{"compound": "AgCuNb4", "space_group": "P4mm, no. 99", "method": "HSE06", "N(E) within ~0.4 eV of E_F [states/eV per atom]": 0.580, "highest Γ-point phonon frequency of the simulation cell [1/cm]": 250.8}
{"compound": "Ga3CdCa", "space_group": "I-4m2, no. 119", "method": "PBEsol", "N(E) within ~0.2 eV of E_F [states/eV per atom]": 0.211, "shear modulus (VRH average) [GPa]": 32.72, "Young's modulus (Voigt–Reuss–Hill average) [GPa]": 82.57, "C11 [GPa]": 90.86, "C12 [GPa]": 39.37, "C13 [GPa]": 33.39}
{"compound": "Ga2TeSSe", "space_group": "Cc, no. 9", "method": "vdW-DF3-opt2", "formation energy from the elements [eV per atom]": -0.50}
{"compound": "MoMnTa8", "space_group": "P-1, no. 2", "method": "LDA", "N(E) within ~0.4 eV of E_F [states/eV per atom]": 0.930}
{"compound": "Rb2MnCl4Br2", "space_group": "I4/mmm", "method": "AM05+U+SOC", "magnetic moment [μB/atom]": 0.34}
{"compound": "AgSc3Mg4", "space_group": "Im-3m, no. 229", "method": "PBEsol", "remark": "doubtful: the cell and its end members may not have kept one structure", "alloy formation enthalpy from the Pm-3m parent compounds MgSc and MgAg [meV/atom]": 54.76}
{"compound": "NaAsCO", "space_group": "R-3, no. 148", "method": "SevenNet-0 (machine-learned potential)", "C44 [GPa]": 7.97, "Hill-averaged Poisson ratio": 0.334, "longitudinal wave velocity of the polycrystalline aggregate [km/s]": 3.311, "transverse acoustic velocity v_T in polycrystalline form [km/s]": 1.655, "elastic-constant Debye temperature T_D [K]": 207.1}
{"compound": "Au4AgSr2Sb3", "space_group": "P-4m2, no. 115", "method": "PBEsol", "lowest q = 0 optical phonon frequency ν_opt (minus sign if imaginary) [1/cm]": -34.87}